triclinic BaFeSn2F8 (P-1)
functional: r2SCAN+U
bandgap pressure coefficient αP: -46.1 meV/GPa
theoretical volume deformation potential of the band gap aV: 1.96 eV
theoretical direct-gap volume deformation potential aV: 1.68 eV
d(log moment)/d(log volume): 0.00
bulk modulus −V(∂P/∂V): 42.5 GPa

monoclinic La2IrGa (P2_1/m)
functional: r2SCAN
ε2^inter(0.5 eV): 84
ε2^inter(0.75 eV): 63
ε2^inter(1 eV): 42
ε2^inter(1.25 eV): 30
ε2^inter(1.5 eV): 20
ε2^inter(2 eV): 11

LiCoAsO4 (Pnma)
functional: r2SCAN+U
elastic stiffness constant C11: 147 GPa
elastic stiffness constant C12: 64.8 GPa
elastic stiffness constant C13: 55.3 GPa
elastic stiffness constant C22: 171 GPa
elastic stiffness constant C23: 43.5 GPa
elastic stiffness constant C33: 197 GPa

Y3Zn2Al (P-3m1)
functional: r2SCAN
ε′(633 nm): 3.8
imaginary part of the dielectric function at 633 nm: 22

monoclinic Ba2CuCl6 (P2_1/c)
functional: r2SCAN+U+rVV10
magnetic moment at the Cu site: 0.60 μ_B

ScRuRhGa (F-43m)
functional: r2SCAN
reflectivity for light of wavelength 450 nm: 38 %
reflectivity for light of wavelength 550 nm: 47 %
reflectivity for light of wavelength 633 nm: 50 %
reflectivity for light of wavelength 650 nm: 50 %

Al3O3(PO4) (R3m)
functional: r2SCAN
hull distance: 18 meV per atom
cohesive energy: 6.14 eV/atom
crystal density: 3.34 g/cm³

C18H20Li2O12 (P-1)
functional: r2SCAN+rVV10
occupation n_1s per H atom: 0.6
barycentre of the filled part of the H 1s band referenced to the valence band edge Ev: -5.96 eV
occupation n_2p per C atom: 2.5
barycentre of the filled part of the C 2p band referenced to the valence band edge Ev: -5.31 eV
occupation n_2p per O atom: 4.7
barycentre of the filled part of the O 2p band referenced to the valence band edge Ev: -4.26 eV

cubic Au3VSe4 (P-43m)
functional: r2SCAN+rVV10 shifted to the HSE06 gap
refractive index extrapolated to infinite wavelength: 3.06
optical permittivity ε_opt: 9.36
refractive index at a wavelength of 589 nm: 4.74
threshold energy for direct absorption of 1 per micrometer: 1.73 eV
theoretical E_onset − Eg: 0.34 eV
threshold energy for direct absorption of 10 per micrometer: 2.11 eV

tetragonal Ti2TaIn (P4/mmm)
functional: r2SCAN
reflectance dip wavelength: 410 nm
R at the reflectance dip: 46 %

cubic Cu6GaO8Cl (Fm-3m)
functional: HSE06
theoretical electronic band gap: 0.61 eV

tetragonal La4GeBi2 (I-42d)
functional: r2SCAN+rVV10
average La Bader charge: 1.30 e
average Ge Bader charge: -1.94 e
average Bi Bader charge: -1.64 e

GdHPo (P-6m2)
functional: r2SCAN
average Gd Bader charge: 1.69 e
average H Bader charge: -0.64 e
average Po Bader charge: -1.05 e

Cs2MgCrS4 (Fddd)
functional: r2SCAN+rVV10
theoretical electronic band gap: 1.26 eV

Mg2PdIn8 (P4/mmm)
functional: r2SCAN
shortest Pd–In bond length: 2.79 Å
smallest indium–indium separation d_min: 3.17 Å
shortest Mg–In bond length: 3.23 Å

rhombohedral Ni3Au2Al2 (R-3m)
functional: r2SCAN
mean atomic volume: 13.8 Å³/atom